DFT results

## indium gallium oxide (amorphous, 1 In per 5 Ga), O atom (bonded to 2 In and 1 Ga; 2.98 Å from the defect) at an O vacancy (charge 0; the missing O was bonded to 1 In and 2 Ga; nearest metals Ga at 1.3 Å, Ga at 1.4 Å, In at 2.6 Å, Ga at 3.3 Å and In at 3.7 Å)
HSE06 on r2SCAN geometries results
remark: such values missed their lab check; a learned potential made the glass
electric quadrupole coupling constant C_Q of the O-17 nucleus: 5.00 MHz

## SrTiO3 (perovskite, 8 f.u. cell, 2 Na in place of Sr, 2 Nb in place of Ti), one quasi-random cell, stress-free
HSE06 on r2SCAN+rVV10 geometries results
remark: not checked against measurements
excess energy over a mechanical mixture of 0.75 perovskite SrTiO3 and 0.25 perovskite NaNbO3: 48.3 meV per formula unit

## Nb-Al compound NbAl3 (space group I4/mmm), P bound to the Nb vacancy, P next to 8 Al
RPBE on rescaled r2SCAN geometries results
remark: not checked against measurements
vacancy trapping energy of interstitial phosphorus neglecting zero-point energy (positive when trapping is favorable): 3.58 eV
trapping energy of interstitial phosphorus at the vacancy (positive if trapping is favourable, including r2SCAN zero-point energy): 3.60 eV

## polar orthorhombic (Pca21) HfO2 with Y on 6.25% of the cation sites and compensating vacancies on 1.56% of the O sites, clamped to the polar phase's (001) plane at +2% biaxial strain, in its own lowest orientation, one quasi-random Hf30Y2O63 cell
r2SCAN results
remark: not checked against measurements
relative energy with respect to the ferroelectric Pca2_1 film: -15.6 meV per formula unit